Calculated properties

Formula	Space group	Case	Functional	Volume [Å³/atom]
NbZrSTe3	No. 156	-	optPBE-vdW	28
mu-Nb6Co7	-	-	PBEsol	13
ZrCo4Cu	No. 216	parallel spins	BLYP	13
Nb3Mo2Ru	No. 65	-	PBEsol	16